DFT results

DFT-HSE06 predicts that Zn₅O₄S in I4̄, tetragonal has a calculated E_gap of 2.5 eV.
DFT-HSE06 predicts that AcBi₁₂Sc₁₁O₃₆ in P1, triclinic has a calculated E_gap of 3.4 eV.
DFT-HSE06 predicts that Ba2AlTaO6 in Fm-3m has a calculated E_gap of 5.2 eV.
DFT-r2SCAN predicts that Hf2Zr2NbC4N in R-3m has a calculated E_gap of 0.0 eV.